{"formula": "Pt5In2", "sg": "Cccm", "xc": "PBEsol", "bulk modulus [GPa]": 195}
{"formula": "NbPtSi", "sg": "Pnma", "xc": "PBEsol", "density of states within about 0.4 eV of the Fermi level [states/eV per atom]": 0.581}
{"formula": "HfSn2GeO8", "sg": "Cmmm", "xc": "HISS+SOC", "electron effective mass [m_e]": 0.33}
{"formula": "Au5Ag4In3", "sg": "Cm", "case": "neutral indium vacancy (V(In)) (next to 3 Ag, 3 Au and 6 In), 36-atom supercell", "xc": "r2SCAN+SOC", "remark": "doubtful: a label or description may not fit the structure that was computed", "density of states within about 0.4 eV of the Fermi level [states/eV per atom]": 0.274}
{"formula": "Fe3Ge", "sg": "Pm-3m", "case": "Co substituting for Ge, 1 in 8", "xc": "r2SCAN+rVV10", "density of states within about 0.4 eV of the Fermi level [states/eV per atom]": 0.526, "spin polarisation near the Fermi level [%]": -19.09, "largest spin moment on one atom [μB]": 2.726}
{"formula": "LaCu4Al8", "sg": "Immm", "xc": "SCAN+rVV10", "density of states within about 0.4 eV of the Fermi level [states/eV per atom]": 0.281}
{"formula": "Ba3In2Ge2", "sg": "Immm", "xc": "BEEF-vdW", "remark": "doubtful: it includes the strain energy of another functional's geometry", "formation energy [eV/atom]": -0.51}
{"formula": "Cs4Li4Se3S", "sg": "Cm", "xc": "r²SCAN", "hole mass (harmonic mean over directions) [m_e]": 1.400}
{"formula": "ordered Si0.5Ge0.5", "sg": "P-6m2", "xc": "HSE06@PBE", "theoretical smallest direct gap [eV]": 1.088}
{"formula": "BaZnAl2", "sg": "R-3m", "xc": "PBEsol", "density of states within about 0.2 eV of the Fermi level [states/eV per atom]": 0.622, "mean Fermi velocity [10⁵ m/s]": 4.836, "shear modulus (Hill average) [GPa]": 27.17, "Young's modulus (Hill average) [GPa]": 67.22, "elastic constant C11 [GPa]": 92.33, "elastic constant C12 [GPa]": 24.30}
{"formula": "Cs2TeI4", "sg": "I4/mmm", "case": "neutral tellurium vacancy (V(Te)), 28-atom supercell", "xc": "r2SCAN+D3(BJ)-ATM", "remark": "doubtful", "net spin moment of the cell [μB]": 2}
{"formula": "C15 TiCr2", "case": "titanium-site rhodium (Rh(Ti)), site fraction 1/8", "xc": "r²SCAN", "substitution energy [eV]": 0.59}
{"formula": "La5In3O", "sg": "Fmmm", "case": "indium-site zinc (Zn(In)) (9-fold site), site fraction 1/12", "xc": "r2SCAN+rVV10", "substitution energy [eV]": 0.93}
{"formula": "Fe6Co (101)", "sg": "I4/mmm", "case": "8.3 Å slab", "xc": "PBEsol", "work function [eV]": 4.07}
{"formula": "Ti3Zn3N", "sg": "Fd-3m", "case": "titanium-site zirconium (Zr(Ti)), site fraction 1/12", "xc": "WC", "remark": "doubtful: it includes the strain energy of another functional's geometry", "substitution energy [eV]": 0.15}
{"formula": "AgGaP2Se4S2", "sg": "C2", "xc": "HSE06+D3", "volume [Å³/atom]": 23.1}
{"formula": "MoCu3Se4", "sg": "P-43m", "xc": "PBEsol+DMFT", "largest lasting moment of a d shell in the paramagnet [μB]": 0.644, "largest instantaneous moment of a d shell [μB]": 1.844}
{"formula": "Hf7C3", "sg": "R-3m", "case": "hafnium-site niobium (Nb(Hf)) (site 2 of 4), site fraction 1/28", "xc": "MS-B86bl", "density of states within about 0.4 eV of the Fermi level [states/eV per atom]": 0.574}
{"formula": "graphite (carbon)", "sg": "P6_3/mmc", "case": "substitutional sulfur (S(C)) (site 1 of 2), site fraction 1/48", "xc": "r²SCAN", "remark": "doubtful: it includes the strain energy of another functional's geometry", "substitution energy [eV]": 5.52}
{"formula": "Hf3ZrCN3", "sg": "Pm-3m", "case": "O substituting for N, 1 in 12", "xc": "MACE-MPA-0 (machine-learned potential)", "substitution energy [eV]": -1.46}
{"formula": "Ba4LiAg3Cu4As8", "sg": "I-42m", "xc": "r2SCAN+SOC", "density of states within about 0.4 eV of the Fermi level [states/eV per atom]": 0.379}
{"formula": "Au8Ga2Sb (110)", "sg": "C2/m", "case": "3.7 Å slab", "xc": "PBEsol", "work function [eV]": 4.89}
{"formula": "MgTm (110)", "sg": "Pm-3m", "case": "5.4 Å slab", "xc": "LDA", "remark": "doubtful: it includes the strain energy of another functional's geometry", "surface energy [J/m2]": 0.80}
{"formula": "Hf3Zr2CN4", "sg": "I4mm", "case": "carbon-site phosphorus (P(C)), site fraction 1/5", "xc": "r²SCAN", "density of states within about 0.4 eV of the Fermi level [states/eV per atom]": 0.270}
{"formula": "discandium trisulfide", "sg": "Fddd", "xc": "HSE06", "theoretical widest gap near the Fermi level [eV]": 1.993, "theoretical gap between filled and empty levels [eV]": 1.993, "measured": "band gap 2.8 eV"}
{"formula": "zeta′-Ag2Ga", "xc": "r2SCAN+rVV10", "volume [Å³/atom]": 16.5}
{"formula": "HfNbTi2C4 (010)", "sg": "Cm", "case": "6.3 Å slab", "xc": "GAM", "work function [eV]": 3.52}
{"formula": "Co2PtNi4", "sg": "Imm2", "xc": "PBEsol", "lowest optical phonon at the zone centre (negative if imaginary) [cm⁻¹]": 82.67}
{"formula": "Pt5Al", "sg": "P4/mmm", "case": "neutral aluminum vacancy (V(Al)), 54-atom supercell", "xc": "r2SCAN+SOC", "density of states within about 0.4 eV of the Fermi level [states/eV per atom]": 0.927}
{"formula": "Ti3Mo5", "sg": "C2/m", "case": "(010) surface, 4.5 Å film", "xc": "r2SCAN+D3(BJ)-ATM", "density of states within about 0.2 eV of the Fermi level [states/eV per atom]": 1.508}
{"formula": "FeAu4Zn3", "sg": "P4/mmm", "xc": "PBEsol", "volume [Å³/atom]": 15.1}
{"formula": "Co5Cu2 (100)", "sg": "Immm", "case": "3.7 Å slab", "xc": "AM05", "density of states within about 0.2 eV of the Fermi level [states/eV per atom]": 1.531, "spin polarisation near the Fermi level [%]": -74.37, "largest spin moment on one atom [μB]": 1.904}